PBEsol on HSE06 geometries gives a pair made of a Ta dopant on a Hf site and a Zr dopant on a Hf site in ferroelectric orthorhombic hafnium oxide (charge -1, spin 1, about C1 symmetry, nucleus: O with 2 Hf at 2.08 to 2.09 Å and 1 Ta at 2.12 Å, 2.12 Å from the atom with the most spin) (remark: the electron may be partly the host's own) a ¹⁷O A_iso of 3.48 MHz, a ¹⁷O dipolar hyperfine coupling T (A∥ = a_iso + 2T) of 1.02 MHz, an e²qQ/h for ¹⁷O of 1.93 MHz and a spin density integrated over the atom's Voronoi cell of 0.063 electrons.